First-principles data

trigonal Mg$_3$Pd$_4$Ga$_2$ in P$\bar{3}$m1 (+2.4% (0001) biaxial strain) was studied in HSE12 (remark: doubtful), where its energy relative to the unstrained cell equals 11.89 meV/atom. Within DFT-PBEsol, tetragonal Na$_4$TeO$_5$ in I4 (-0.5% (110) biaxial strain) is found to have an energy relative to the unstrained cell of 0.208 meV/atom and a mean in-plane stress, positive in tension of -0.522 GPa.